amorphous InGaZnO4 (cooled at 3 K/ps), O atom (bonded to 2 In and 2 Zn; 3.17 Å from the defect) at interstitial H (charge +1; as a hydroxyl; nearest metals Zn at 2.4 Å, Zn at 2.4 Å, In at 2.6 Å, Zn at 2.7 Å and In at 2.9 Å) by r2SCAN meta-GGA (remark: not checked against measurements; a learned potential made the glass; without the cell's charged background, about 0.2 eV higher per unit of positive charge; with the core hole its sign may differ) => initial-state O 1s binding energy relative to the average for oxygen in the defect-free film 0.31 eV, O 1s BE shift (initial state only, same atom, defective minus pristine) -0.05 eV